Relaxed structures from a DFT study of S on Si's site at the perfect screw dislocation in Si (Fd-3m)

They can include metastable forms and reference structures, such as a clean host or a free molecule. Learned potentials proposed many of the starting structures, and made any amorphous part.

The defect in the dipole's cell (SSi575, charge +1, net moment 1 μB), relaxed in r2SCAN:
576
Lattice="20.3435 -18.8596 1.9249 19.8426 18.8596 -1.9245 0 0 15.3992" pbc="T T T"
Si 28.891 9.814 -0.954
Si 13.284 8.971 -0.696
Si 26.659 9.069 -0.735
Si 13.278 6.613 -0.63
Si 15.505 9.77 -0.552
Si 24.413 13.011 -0.573
Si 17.763 5.875 -0.462
Si 24.44 5.924 -0.534
Si 19.981 6.683 -0.452
Si 19.975 9.039 -0.493
Si 22.196 9.845 -0.535
Si 15.507 12.128 -0.516
Si 22.191 12.203 -0.482
Si 17.724 12.932 -0.441
Si 17.79 3.521 -0.324
Si 17.704 15.286 -0.307
Si 19.914 16.105 -0.286
Si 13.569 -0.453 0.047
Si 32.479 0.329 0.002
Si 15.733 0.362 -0.033
Si 39.056 0.387 0.013
Si 19.846 18.456 -0.039
Si 5.595 0.442 0.084
Si 24.641 -3.502 0.391
Si 13.503 -2.812 0.359
Si 5.486 2.787 0.36
Si 34.523 3.456 0.405
Si 28.81 0.567 0.478
Si 11.319 -3.702 0.645
Si 26.865 -2.7 0.552
Si 32.278 2.665 0.552
Si 7.718 3.51 0.609
Si 11.307 -6.021 0.72
Si 7.71 5.885 0.702
Si 29.151 -6.663 0.838
Si 30.015 6.671 0.851
Si 30.022 9.031 0.923
Si 9.056 -6.686 1.046
Si 9.926 6.652 1.047
Si 9.927 9.016 0.967
Si 31.366 -5.903 1.18
Si 27.747 3.672 1.247
Si 27.766 5.998 1.164
Si 12.162 9.759 1.187
Si 25.545 9.852 1.235
Si 31.372 -3.526 1.302
Si 12.203 2.677 1.348
Si 14.41 5.841 1.34
Si 25.545 12.216 1.301
Si 6.763 -2.664 1.381
Si 16.632 6.643 1.437
Si 23.322 6.708 1.4
Si 16.628 9 1.389
Si 23.319 9.065 1.372
Si 18.848 9.804 1.432
Si 14.388 12.904 1.401
Si 4.545 -3.486 1.503
Si 25.561 2.793 1.527
Si 14.425 3.484 1.488
Si 21.103 5.904 1.479
Si 18.842 12.159 1.477
Si 21.059 12.967 1.467
Si 33.605 -2.81 1.553
Si 10.284 -0.549 1.604
Si 18.913 2.735 1.634
Si 21.124 3.548 1.609
Si 21.031 15.321 1.609
Si 25.529 0.435 1.829
Si 33.535 -0.473 1.918
Si 16.78 -0.431 1.95
Si 23.354 -0.382 1.903
Si 2.194 0.417 1.91
Si 12.404 0.353 1.882
Si 18.986 0.385 1.894
Si 35.742 0.365 1.94
Si 6.675 -0.339 2.03
Si 19.157 -16.121 2.186
Si 21.368 -15.305 2.205
Si 21.277 -3.54 2.205
Si 16.831 -2.784 2.183
Si 21.348 -12.95 2.335
Si 19.088 -6.702 2.337
Si 21.308 -5.894 2.346
Si 14.619 -3.589 2.289
Si 23.488 -2.723 2.252
Si 35.662 2.706 2.282
Si 4.36 3.574 2.287
Si 16.879 -12.227 2.378
Si 23.567 -12.147 2.409
Si 16.873 -9.866 2.426
Si 23.566 -9.789 2.44
Si 19.096 -9.06 2.382
Si 14.632 -5.944 2.42
Si 14.651 -13.032 2.471
Si 25.791 -6.628 2.513
Si 10.154 -2.773 2.513
Si 12.415 -9.091 2.625
Si 25.786 -8.983 2.576
Si 12.417 -6.741 2.632
Si 28.043 -3.499 2.589
Si 31.141 3.498 2.595
Si 28.029 -5.867 2.703
Si 8.812 2.868 2.655
Si 31.15 5.862 2.708
Si 8.709 0.562 2.933
Si 28.787 0.587 2.941
Si 28.893 9.831 2.902
Si 7.935 -5.866 3.037
Si 11.059 5.847 3.041
Si 32.515 -6.748 3.108
Si 28.891 2.898 3.115
Si 26.656 6.724 3.145
Si 26.661 9.08 3.138
Si 7.946 -3.497 3.157
Si 30.247 -2.768 3.23
Si 11.061 3.481 3.182
Si 13.286 6.625 3.224
Si 13.285 8.984 3.156
Si 24.436 5.935 3.323
Si 15.508 9.774 3.3
Si 22.192 9.838 3.312
Si 15.507 12.129 3.336
Si 24.409 13 3.266
Si 24.445 3.581 3.449
Si 17.756 5.868 3.386
Si 19.976 6.677 3.394
Si 19.971 9.033 3.355
Si 22.188 12.196 3.365
Si 17.723 12.935 3.411
Si 34.725 -3.603 3.469
Si 3.396 -2.718 3.486
Si 15.562 2.7 3.473
Si 17.779 3.512 3.522
Si 17.702 15.29 3.549
Si 36.934 -2.789 3.563
Si 22.237 2.77 3.555
Si 19.911 16.106 3.57
Si 26.743 -0.344 3.737
Si 3.24 -0.378 3.825
Si 20.098 -0.403 3.845
Si 36.893 -0.438 3.815
Si 15.605 0.357 3.826
Si 22.286 0.419 3.809
Si 19.84 18.456 3.843
Si 13.38 -0.459 3.93
Si 5.405 0.436 3.901
Si 32.508 0.364 3.913
Si 39.093 0.385 3.85
Si 22.493 -16.094 4.104
Si 18.036 -15.342 4.146
Si 17.949 -3.57 4.123
Si 20.159 -2.754 4.098
Si 24.631 -3.49 4.238
Si 13.491 -2.803 4.208
Si 30.398 -0.559 4.173
Si 5.471 2.794 4.212
Si 18.009 -12.987 4.282
Si 24.687 -12.932 4.336
Si 20.229 -12.179 4.27
Si 20.221 -9.822 4.309
Si 22.443 -9.018 4.35
Si 15.756 -6.726 4.333
Si 22.436 -6.66 4.297
Si 17.974 -5.924 4.255
Si 34.525 3.493 4.265
Si 13.54 -12.24 4.443
Si 15.759 -9.083 4.367
Si 24.659 -5.852 4.392
Si 26.85 -2.671 4.361
Si 32.304 2.691 4.413
Si 26.91 -12.152 4.506
Si 13.54 -9.886 4.504
Si 26.91 -9.797 4.517
Si 11.259 -3.525 4.459
Si 7.657 3.683 4.495
Si 11.267 -5.9 4.556
Si 7.669 6.002 4.568
Si 29.15 -6.693 4.69
Si 30.015 6.664 4.697
Si 29.141 -9.05 4.763
Si 9.931 9.017 4.818
Si 30.02 9.025 4.769
Si 9.051 -6.665 4.904
Si 9.922 6.661 4.893
Si 31.401 -6.029 5.015
Si 27.789 5.922 5.032
Si 31.418 -3.709 5.086
Si 27.779 3.563 5.126
Si 12.167 9.751 5.056
Si 25.53 9.875 5.086
Si 6.772 -2.695 5.202
Si 12.213 2.65 5.228
Si 14.408 5.835 5.195
Si 16.629 8.996 5.24
Si 23.313 9.069 5.224
Si 25.532 12.228 5.155
Si 4.551 -3.503 5.341
Si 14.433 3.471 5.346
Si 21.096 5.908 5.329
Si 16.633 6.638 5.29
Si 23.313 6.712 5.253
Si 18.851 9.803 5.283
Si 18.846 12.16 5.327
Si 14.388 12.905 5.255
Si 21.065 12.97 5.317
Si 33.6 -2.815 5.391
Si 25.563 2.795 5.376
Si 8.689 0.532 5.455
Si 18.904 2.737 5.481
Si 21.114 3.554 5.459
Si 21.041 15.327 5.458
Si 25.634 0.446 5.648
Si 33.667 -0.46 5.737
Si 6.569 -0.371 5.736
Si 23.425 -0.374 5.748
Si 18.969 0.385 5.722
Si 16.779 -0.434 5.753
Si 2.201 0.414 5.813
Si 35.831 0.36 5.789
Si 12.302 0.324 5.877
Si 19.167 -16.125 6.034
Si 16.825 -2.784 6.024
Si 21.378 -15.314 6.053
Si 14.615 -3.593 6.135
Si 21.281 -3.532 6.057
Si 23.493 -2.715 6.104
Si 35.678 2.702 6.119
Si 4.357 3.573 6.143
Si 21.353 -12.959 6.183
Si 16.886 -12.21 6.231
Si 19.1 -9.051 6.234
Si 19.091 -6.695 6.191
Si 21.31 -5.888 6.198
Si 14.664 -13.01 6.331
Si 23.572 -12.156 6.259
Si 16.879 -9.853 6.278
Si 23.564 -9.801 6.288
Si 14.633 -5.947 6.261
Si 12.409 -9.086 6.448
Si 25.791 -9.021 6.419
Si 12.41 -6.729 6.434
Si 25.782 -6.659 6.354
Si 28.004 -3.516 6.395
Si 8.821 2.755 6.363
Si 31.12 3.49 6.444
Si 28.008 -5.881 6.539
Si 10.165 -2.882 6.506
Si 31.136 5.858 6.559
Si 30.357 -0.589 6.671
Si 28.89 9.821 6.748
Si 10.267 -0.576 6.783
Si 7.919 -5.861 6.896
Si 30.249 -2.901 6.916
Si 11.042 5.846 6.886
Si 32.521 -6.765 6.983
Si 7.917 -3.496 7.036
Si 28.895 2.797 7.037
Si 11.029 3.478 7.006
Si 26.644 6.743 6.962
Si 13.283 8.972 7.016
Si 26.653 9.087 6.97
Si 13.278 6.614 7.078
Si 24.414 13.008 7.129
Si 17.764 5.875 7.24
Si 24.434 5.934 7.168
Si 19.975 9.038 7.209
Si 15.505 9.769 7.15
Si 22.196 9.844 7.167
Si 15.507 12.126 7.184
Si 22.191 12.202 7.22
Si 34.719 -3.599 7.31
Si 3.415 -2.72 7.33
Si 15.581 2.706 7.333
Si 24.441 3.58 7.296
Si 19.983 6.682 7.25
Si 17.724 12.932 7.261
Si 36.926 -2.788 7.417
Si 22.232 2.77 7.4
Si 17.792 3.521 7.379
Si 17.703 15.287 7.394
Si 19.912 16.105 7.416
Si 32.382 0.317 7.6
Si 22.271 0.418 7.63
Si 13.572 -0.452 7.748
Si 3.369 -0.377 7.69
Si 20.071 -0.403 7.682
Si 26.615 -0.382 7.664
Si 36.881 -0.44 7.695
Si 15.738 0.364 7.67
Si 39.066 0.386 7.719
Si 19.841 18.456 7.672
Si 5.594 0.442 7.787
Si 20.153 -2.752 7.947
Si 28.714 0.57 7.855
Si 22.489 -16.092 7.967
Si 18.044 -15.338 7.992
Si 17.942 -3.564 7.972
Si 18.015 -12.984 8.129
Si 20.232 -12.18 8.116
Si 22.434 -6.666 8.146
Si 17.967 -5.92 8.106
Si 24.629 -3.51 8.083
Si 13.505 -2.81 8.06
Si 5.485 2.787 8.062
Si 34.522 3.471 8.096
Si 24.688 -12.932 8.196
Si 20.222 -9.825 8.157
Si 15.754 -9.08 8.218
Si 22.443 -9.022 8.197
Si 15.747 -6.723 8.185
Si 24.655 -5.868 8.236
Si 26.845 -2.701 8.21
Si 32.303 2.647 8.218
Si 13.526 -12.225 8.293
Si 11.32 -3.7 8.345
Si 7.717 3.51 8.31
Si 26.903 -12.134 8.404
Si 13.525 -9.862 8.352
Si 26.906 -9.785 8.394
Si 11.308 -6.019 8.42
Si 7.71 5.886 8.404
Si 29.144 -6.688 8.528
Si 30.014 6.675 8.549
Si 29.142 -9.047 8.613
Si 30.023 9.033 8.623
Si 9.056 -6.681 8.746
Si 9.926 9.019 8.67
Si 9.925 6.654 8.75
Si 31.376 -5.966 8.852
Si 31.386 -3.621 8.899
Si 27.749 3.696 8.934
Si 27.761 6.013 8.866
Si 12.157 9.772 8.901
Si 25.546 9.851 8.946
Si 12.204 2.678 9.05
Si 14.41 5.845 9.046
Si 25.546 12.216 9.007
Si 6.764 -2.664 9.082
Si 16.633 6.644 9.139
Si 23.323 6.709 9.107
Si 16.628 9 9.091
Si 23.319 9.066 9.076
Si 18.848 9.805 9.134
Si 14.382 12.909 9.098
Si 4.546 -3.488 9.205
Si 33.582 -2.812 9.23
Si 25.566 2.799 9.218
Si 14.425 3.486 9.192
Si 21.105 5.904 9.183
Si 18.841 12.16 9.179
Si 21.058 12.967 9.168
Si 10.286 -0.549 9.304
Si 18.916 2.736 9.338
Si 21.127 3.548 9.316
Si 21.03 15.321 9.31
Si 33.48 -0.464 9.535
Si 25.486 0.439 9.516
Si 23.325 -0.38 9.607
Si 2.191 0.417 9.618
Si 12.406 0.354 9.583
Si 18.989 0.386 9.606
Si 35.704 0.354 9.619
Si 16.782 -0.431 9.656
Si 6.676 -0.339 9.732
Si 19.158 -16.123 9.888
Si 21.369 -15.306 9.907
Si 21.278 -3.54 9.905
Si 16.833 -2.784 9.885
Si 23.488 -2.72 9.947
Si 21.347 -12.951 10.036
Si 19.09 -6.7 10.038
Si 21.309 -5.893 10.047
Si 14.621 -3.588 9.991
Si 35.653 2.699 9.97
Si 4.361 3.577 9.989
Si 16.882 -12.219 10.076
Si 23.565 -12.15 10.109
Si 16.876 -9.861 10.126
Si 23.563 -9.793 10.139
Si 19.098 -9.056 10.082
Si 14.633 -5.943 10.121
Si 14.658 -13.024 10.167
Si 25.784 -6.638 10.206
Si 28.015 -3.52 10.24
Si 10.155 -2.773 10.213
Si 12.415 -9.088 10.325
Si 25.782 -8.99 10.274
Si 12.418 -6.74 10.332
Si 28.758 0.584 10.309
Si 31.154 3.488 10.252
Si 28.018 -5.879 10.387
Si 8.813 2.869 10.356
Si 31.154 5.851 10.397
Si 8.711 0.562 10.633
Si 28.894 9.827 10.604
Si 7.936 -5.866 10.739
Si 11.059 5.85 10.742
Si 32.504 -6.73 10.821
Si 30.25 -2.866 10.782
Si 28.916 2.858 10.758
Si 26.666 9.069 10.849
Si 7.947 -3.497 10.858
Si 11.061 3.483 10.883
Si 13.283 6.634 10.93
Si 26.666 6.709 10.86
Si 13.279 8.997 10.866
Si 24.442 5.93 11.027
Si 15.506 9.779 11
Si 22.193 9.838 11.015
Si 15.501 12.136 11.034
Si 24.41 13 10.969
Si 34.715 -3.596 11.147
Si 24.461 3.575 11.149
Si 17.757 5.868 11.087
Si 19.977 6.677 11.097
Si 19.972 9.033 11.056
Si 22.189 12.195 11.066
Si 17.719 12.939 11.111
Si 3.396 -2.718 11.187
Si 15.564 2.698 11.173
Si 17.78 3.512 11.224
Si 17.695 15.295 11.245
Si 36.923 -2.785 11.259
Si 30.394 -0.632 11.306
Si 22.25 2.767 11.26
Si 19.906 16.108 11.269
Si 26.79 -0.332 11.366
Si 3.241 -0.378 11.527
Si 36.85 -0.434 11.508
Si 15.606 0.356 11.529
Si 22.302 0.417 11.531
Si 19.831 18.458 11.538
Si 13.38 -0.46 11.631
Si 20.11 -0.402 11.559
Si 5.407 0.438 11.603
Si 32.458 0.355 11.574
Si 39.064 0.385 11.554
Si 22.493 -16.092 11.807
Si 18.028 -15.345 11.845
Si 17.954 -3.569 11.825
Si 20.165 -2.753 11.802
Si 24.648 -3.48 11.93
Si 13.491 -2.804 11.909
Si 5.473 2.796 11.913
Si 18.007 -12.988 11.98
Si 24.689 -12.928 12.037
Si 20.228 -12.179 11.97
Si 20.223 -9.82 12.009
Si 22.447 -9.014 12.05
Si 15.757 -6.726 12.033
Si 22.444 -6.654 11.997
Si 17.975 -5.924 11.957
Si 26.871 -2.647 12.026
Si 34.511 3.481 11.956
Si 13.54 -12.24 12.137
Si 15.759 -9.083 12.066
Si 24.669 -5.843 12.088
Si 32.283 2.681 12.091
Si 26.912 -12.145 12.207
Si 13.541 -9.887 12.203
Si 26.913 -9.788 12.218
Si 11.259 -3.526 12.16
Si 7.658 3.687 12.196
Si 11.267 -5.901 12.257
Si 7.67 6.006 12.269
Si 29.148 -6.671 12.385
Si 30.022 6.647 12.391
Si 29.142 -9.034 12.464
Si 9.93 9.03 12.518
Si 30.021 9.012 12.468
Si 9.052 -6.668 12.605
Si 9.923 6.67 12.593
Si 31.383 -5.964 12.729
Si 27.814 5.863 12.734
Si 31.392 -3.611 12.764
Si 27.826 3.475 12.823
Si 12.157 9.785 12.761
Si 25.533 9.871 12.789
Si 6.773 -2.695 12.902
Si 12.213 2.648 12.926
Si 14.409 5.832 12.892
Si 16.628 8.999 12.938
Si 23.315 9.065 12.924
Si 25.533 12.225 12.857
Si 4.552 -3.503 13.042
Si 14.432 3.469 13.044
Si 21.098 5.906 13.03
Si 16.631 6.64 12.988
Si 23.316 6.708 12.954
Si 18.85 9.805 12.981
Si 18.845 12.162 13.024
Si 14.385 12.912 12.956
Si 21.064 12.972 13.015
Si 33.6 -2.821 13.082
Si 25.589 2.781 13.075
Si 8.69 0.533 13.154
Si 18.908 2.736 13.181
Si 21.12 3.551 13.158
Si 21.04 15.328 13.154
Si 25.733 0.439 13.339
Si 33.591 -0.476 13.42
Si 6.571 -0.371 13.436
Si 18.971 0.384 13.428
Si 16.781 -0.436 13.456
Si 23.493 -0.372 13.456
Si 2.195 0.417 13.51
Si 35.774 0.358 13.494
Si 12.299 0.323 13.576
Si 19.161 -16.123 13.732
Si 16.826 -2.786 13.724
Si 21.375 -15.311 13.753
Si 14.615 -3.595 13.835
Si 21.295 -3.529 13.758
Si 23.514 -2.714 13.804
Si 35.664 2.7 13.815
Si 4.358 3.577 13.842
Si 21.356 -12.953 13.883
Si 16.881 -12.215 13.929
Si 19.1 -9.051 13.934
Si 19.095 -6.694 13.891
Si 21.316 -5.885 13.898
Si 14.658 -13.019 14.026
Si 23.577 -12.146 13.959
Si 16.878 -9.856 13.977
Si 23.574 -9.786 13.989
Si 14.632 -5.95 13.961
Si 12.409 -9.091 14.147
Si 25.805 -8.995 14.119
Si 12.409 -6.733 14.134
Si 25.804 -6.624 14.055
Si 28.012 -3.439 14.097
Si 8.821 2.756 14.062
Si 31.132 3.481 14.141
Si 28.041 -5.831 14.243
Si 10.164 -2.883 14.206
Si 31.139 5.853 14.262
Si 10.266 -0.577 14.482
Si 7.919 -5.862 14.596
Si 11.042 5.847 14.583
Si 32.503 -6.714 14.695
Si 7.917 -3.497 14.736
Si 30.268 -2.84 14.674
Si 11.029 3.478 14.703
Si 26.656 6.717 14.651
S 30.44 -0.542 14.817
Si 28.944 2.736 14.789
Si 34.713 -3.595 15.012
Si 3.414 -2.718 15.028
Si 15.58 2.703 15.029
Si 24.453 3.568 14.991
Si 36.922 -2.785 15.117
Si 22.24 2.766 15.097
Si 22.301 0.413 15.324
Si 3.37 -0.375 15.384
Si 20.089 -0.403 15.378
Si 26.725 -0.383 15.398
Si 36.864 -0.436 15.388
Si 20.158 -2.753 15.644
Si 22.489 -16.089 15.665
Si 18.036 -15.341 15.691
Si 17.945 -3.564 15.67
Si 18.01 -12.987 15.827
Si 20.23 -12.18 15.815
Si 22.441 -6.661 15.846
Si 17.967 -5.921 15.805
Si 24.691 -12.927 15.895
Si 20.224 -9.824 15.856
Si 15.753 -9.083 15.917
Si 22.446 -9.018 15.897
Si 15.747 -6.725 15.884
Si 24.665 -5.859 15.94
Si 13.528 -12.232 15.992
Si 26.906 -12.125 16.103
Si 13.525 -9.866 16.052
Si 26.911 -9.773 16.094
Si 29.146 -9.03 16.313
